First-principles data

r²SCAN+rVV10 predicts that Na2LiInBr4 (#63) has an absolute value of the nuclear quadrupole coupling constant of lithium of 0.0082 MHz, a highest-frequency Li NQR line of 0.0043 MHz, a Vzz at the In nucleus of 1.06 ×10²¹ V/m², a ηQ(In) of 0.96, an absolute value of the nuclear quadrupole coupling constant of indium of 19.7 MHz and a highest-frequency In NQR line of 3.03 MHz.
DFT (r2SCAN) gives Y3NiGa3Ge2 (#189) an average Y Bader charge of 1.59 e, an average Ni Bader charge of -0.84 e, an average Ga Bader charge of -0.30 e and an average Ge Bader charge of -1.52 e.
DFT (r2SCAN) gives Nb2Co2AlSb (I-42d) an antimony 5s occupation number per atom of 1.4, a centroid of the occupied Sb 5s PDOS (E_VBM = 0) of -10.39 eV, an antimony 5p occupation number per atom of 3.5 and a centroid of the occupied Sb 5p PDOS (E_VBM = 0) of -3.80 eV.
DFT (r2SCAN) predicts that SrCaZnF6 (P-31c) has an absolute value of the nuclear quadrupole coupling constant of calcium of 2.40 MHz, a highest-frequency Ca NQR line of 0.513 MHz, a Vzz at the Zn nucleus of 0.62 ×10²¹ V/m², a ηQ(Zn) of 0.00, an absolute value of the nuclear quadrupole coupling constant of zinc of 1.81 MHz and a highest-frequency Zn NQR line of 0.544 MHz.
r²SCAN shifted to the HSE06 gap with spin–orbit coupling predicts that zavaritskite (BiOF) (P4/nmm) has a no(589 nm) of 2.31 and a refractive index nc at 589 nm of 2.18. In the lab, it shows a refractive index of 2.213 (zavaritskite, at 589 nm, in the basal plane) and a refractive index of 2.213 (zavaritskite, at 589 nm).
DFT (r2SCAN) predicts that Ir6CuGa5 (#65) has an imaginary dielectric function ε2 (interband only) at 0.5 eV of 29, an imaginary dielectric function ε2 (interband only) at 0.75 eV of 20, an imaginary dielectric function ε2 (interband only) at 1 eV of 19, an imaginary dielectric function ε2 (interband only) at 1.25 eV of 20, an imaginary dielectric function ε2 (interband only) at 1.5 eV of 18 and an imaginary dielectric function ε2 (interband only) at 2 eV of 17.
DFT (r2SCAN) gives Mg3PdZn (#12) a lightness in the CIE L*a*b* color space of 91, a redness (a*) of -2, a CIELAB b* (+ yellow, − blue) of 3 and a CIELAB chroma of 4.
DFT (r2SCAN) gives LaSeS (#129) a minimum Se–Se interatomic distance of 2.93 angstrom and a minimum La–S interatomic distance of 2.95 angstrom.
r²SCAN+U gives CuMgGe2O6 (#15) a Vzz at the Cu nucleus of 20.5 ×10²¹ V/m², a ηQ(Cu) of 0.02, an absolute value of the nuclear quadrupole coupling constant of copper of 109 MHz, a highest-frequency Cu NQR line of 54.5 MHz, a Vzz at the Mg nucleus of -0.87 ×10²¹ V/m² and a ηQ(Mg) of 0.65.
hybrid DFT (HSE06) predicts that K3NaZn2F9 (#164) has a calculated E_gap of 0.00 eV.
r²SCAN+U+rVV10 predicts that Mn3In2I8 (#12) has an average volume per atom of 38.0 Å³/atom.
DFT (r2SCAN) predicts that ZrCu4Si2 (#136) has an E_form of -0.39 eV/atom.